Calculated properties

Calculations on Ti5NbN6(100) in C2/m, #12 (slab thickness = 9.0 Å) with r²SCAN yield a computed band gap of 0.0 eV.

With PBE, we obtain for a 2D form of Hf4PtS8Se2 a computed band gap of 1.0 eV.

With Stillinger-Weber (force field), we obtain for Hg3S2Te(11-20) in P3m1, #156 (slab thickness = 6.6 Å) a surface energy of 0.5 J m-2.

Calculations on Ag in Fm-3m, #225 with PBE yield a density of states within about 0.4 eV of the Fermi energy of 0.301 states/eV per atom, a direction-averaged ωp of 8.981 eV and a direction-averaged ρλ of 8.695 10⁻¹⁶ Ω m². Experimentally, it has a plasma energy of 9 eV.